First-principles data

Within hybrid DFT (HSE06), Cs2Rb8Cr11Te16 (space group Cm, monoclinic) is found to have a calculated VBM–CBM gap of 1.7 eV.